Computed values

PBEsol gives Au7Cu2 (P-62m) a compression modulus of 169 GPa.
PBEsol gives Y6As5Bi (C2/m) a compression modulus of 78 GPa.
PBEsol predicts that Y4Ni8AlGaGe6 (I-42m) has a compression modulus of 136 GPa.
PET-MAD-S 1.6 (machine-learned potential) gives Sr2Ag2In (P4/mbm) a compression modulus of 34 GPa.
PET-OMat-S (machine-learned potential) gives Sc4IrNi2Cu (R-3m) a compression modulus of 110 GPa.
MACE-MPA-0 (machine-learned potential) predicts that Zr3ScCo8Al4 (Pm-3m) has a compression modulus of 159 GPa.
PBEsol gives MgSc2In (C2/m) a compression modulus of 64 GPa.
PBEsol predicts that Co11Pb5 (Pm-3m) has a compression modulus of 133 GPa.
PET-OMat-S (machine-learned potential) gives MnRu5Al10 (I4mm) a compression modulus of 162 GPa.
HSE06 gives La3Rh2In2Ga (Amm2) a compression modulus of 61 GPa.
r2SCAN gives Y2O3 (R-3c) a compression modulus of 148 GPa. When Y2O3 (Ia-3) is measured, the bulk modulus is 145 GPa.
PET-MAD-S 1.6 (machine-learned potential) gives Li2MgZrSe3S (Pm) a compression modulus of 48 GPa.
PBEsol gives Pb5HgTe6 (C2/m) a compression modulus of 45 GPa.
PBEsol gives TiPdSi (P-62m) a compression modulus of 182 GPa.
PBEsol predicts that ordered Sn2.5Ge0.5N4 (R-3m) has a compression modulus of 182 GPa.
PBEsol predicts that Ti5Ta (P2/m) (remark: doubtful: it relaxed to a cell whose proportions differ from the given one's by over 8%) has a compression modulus of 129 GPa.
r2SCAN predicts that NaAg3ZrSeS3 (R3m) has a compression modulus of 34 GPa.
MACE-MPA-0 (machine-learned potential) gives PdPt3Se8 (R-3) a compression modulus of 88 GPa.
PET-OMat-S (machine-learned potential) predicts that SrMn2F6 (P-31m) has a compression modulus of 60 GPa.
SevenNet-0 (machine-learned potential) predicts that RuNiCu2 (R3m) has a compression modulus of 169 GPa.
PET-OMAD-S (machine-learned potential) predicts that HfTiZnN (Cmcm) has a compression modulus of 148 GPa.
MACE-MPA-0 (machine-learned potential) predicts that Pt2CuZn (R-3m) has a compression modulus of 182 GPa.
PBEsol predicts that SrAg3Ga2 (C2/m) has a compression modulus of 64 GPa.
PBEsol gives WMoP2Sb2 (Cm) a compression modulus of 161 GPa.
PBEsol predicts that Ag2ZnSi2 (C2/m) has a compression modulus of 96 GPa.
HSE06 predicts that TaIrCo (P63/mmc) has a compression modulus of 313 GPa.
EAM (force field) gives Co3Pd2Ni3 (R3m) a compression modulus of 161 GPa.
PBEsol gives Mg2Pb2Se3Te (P1) (remark: doubtful: it relaxed to a cell whose proportions differ from the given one's by over 8%) a compression modulus of 34 GPa.
PBEsol predicts that CoNi2Cu (R-3m) has a compression modulus of 215 GPa.
rVV10 gives Zr4I4BrCl3 (P1) a compression modulus of 27 GPa.
PET-MAD-S 1.6 (machine-learned potential) predicts that Li4Sr4Bi3Sb (I4mm) has a compression modulus of 30 GPa.
PBEsol predicts that CaZnSn (Pnma) has a compression modulus of 53 GPa.